Simulation summary

We ran HSE06 hybrid DFT on the (100) surface plane of AgGaS2 (AGS) [No. 31] (7.8 Å thick film) and found that its CBM depth below vacuum is 3.81 eV. We ran r2SCAN-L on Ge_S (site 3 of 3) in Ta2PdS6 [No. 12] (site fraction 1/18) and found that its DOS within ~0.4 eV of EF is 0.231 states/eV per atom. We ran r2SCAN-L on TaSnSe2 [No. 194] (remark: doubtful) and found that its DOS within ~0.4 eV of EF is 0.419 states/eV per atom. When P_O (next to 3 Sn) in Mn2Sn3O8 [No. 12] (site fraction 1/16) is calculated with HISS (remark: doubtful), the computed largest gap near EF is 2.203 eV. We ran HSE06 hybrid DFT on Ni3Cu2Al [No. 147] and found that its DOS within ~0.4 eV of EF is 0.435 states/eV per atom. When the (110) surface of NbNiCuAl [F-43m] (6.3 Å film) is calculated with DFT (PBEsol), the γ_surf is 2.08 J/m2. When ordered RhPSe0.75S0.25 [No. 146] is calculated with PBEsol+DMFT, the largest persistent d-electron local moment in the paramagnet is 0.000 μB and the largest instantaneous d-electron local moment is 1.176 μB. We ran HSE06 hybrid DFT on YCo4Sn6 (001) [No. 121] (9.3 Å thick film) and found that its work function Φ is 4.73 eV. We ran DD-RSH-CAM on Br substituting for Cl in TlCdF2Cl [P4mm] (25% Br) and found that its computed largest gap near EF is 4.787 eV and its computed HOMO-LUMO energy gap ΔEHL is 4.787 eV. We ran vdW-DF on neutral V_Sr in Sr2RhCoSi2 [No. 115] (24 atoms per supercell) and found that its DOS within ~0.4 eV of EF is 0.575 states/eV per atom. When YNi2Ga (11-20) [No. 194] (10.2 Å thick film) is calculated with DFT-LDA (remark: doubtful: it includes the strain energy of another functional's geometry), the γ_surf is 1.86 J/m2. When a neutral Ta vacancy (site 2 of 2) in ZrTa2Pt2Se10 [P3m1] (45-atom cell, from the pure elements) is calculated with r2SCAN+D3(BJ), the formation energy E_f is 3.16 eV.